Calculated properties

| Formula | System | Method | Remark | O 1s BE shift (initial state only) vs. mean O BE of the defect-free film [eV] | Defect-induced initial-state shift in the O 1s binding energy of the same atom [eV] |
|---|---|---|---|---|---|
| InGaZnO₄ quenched into the amorphous state at 270 K ps⁻¹ | O atom (bonded to 3 Zn; 3.39 Å from the defect) at an O vacancy holding two H (charge 0; as two H on metals; the missing O was bonded to 2 Ga and 1 Zn; nearest metals Zn at 1.8 Å, Ga at 2.0 Å, Ga at 2.2 Å, In at 3.6 Å and Zn at 3.7 Å) | DFT-r2SCAN | not checked against measurements; a learned potential made the glass; includes a lasting rearrangement of the glass; with the core hole its sign may differ | -0.56 | -0.21 |